rhodium (Rh) (No. 225), decohesion at a (111) layer of interstitial hydrogen atoms, hydrogen sheet concentration 31.98/nm², equivalent to 2 in each primitive planar cell, neutral supercell, split at an interlayer distance of 2.19 Å; PBEsol on rescaled r²SCAN geometries (remark: not checked against measurements; the guests' form in the crystal is probably only metastable); W<sub>sep</sub>(with H) − W<sub>sep</sub>(pure) per H atom for rigid cleavage: -0.36 eV; ideal cleavage strength (rigid separation, estimated at the opening where the r2SCAN stress peaks): 25.8 GPa; peak traction change Δσ<sub>max</sub>/σ<sub>max</sub>,0 relative to the pure crystal (estimated at the r²SCAN peak opening): -31.6 %